[HSE06] Cs2InCl5 (P4/mmm), -0.5% uniaxial strain along [100]: m_e* = 0.62 m_0
[rVV10] Sn3Ge3Cl16 (P1) (remark: doubtful): m_e* = 3.39 m_0
[SOGGA] Pb₂Lu₂O₅ (P4/mmm, tetragonal): m_e* = 0.22 m_0
[PBEsol] K2Sn4SeS7 (P1), +3% biaxial strain in the (010) plane, other dimensions held: m_e* = 0.74 m_0